{"formula": "near-interfacial (V_O + N) defect in the a-Al2O3/bixbyite In2O3(001) heterostructure", "case": "1.9 Å from interface 1 on the amorphous Al2O3 side", "xc": "r2SCAN", "remark": "one site in one model; not checked against measurements", "dissociation energy for release of a free N atom, defect charge q = 0 in both initial and final states [eV]": 5.87}
{"formula": "an O vacancy with added N near the interface of amorphous HfO2 on amorphous InGa3Zn2O8", "case": "0.2 Å into the amorphous HfO2 from interface 1", "xc": "HISS", "remark": "one site in one model; includes a wider rearrangement of the stack; a lower structure may be missing; the passivant doesn't stay bonded at the defect; not checked against measurements", "binding energy of N relative to a free N atom (positive if bound), Fermi level at the VBM of amorphous InGa3Zn2O8 [eV]": 8.34, "energy released on binding a free N atom, with the Fermi level at mid-gap of amorphous InGa3Zn2O8 [eV]": 4.53}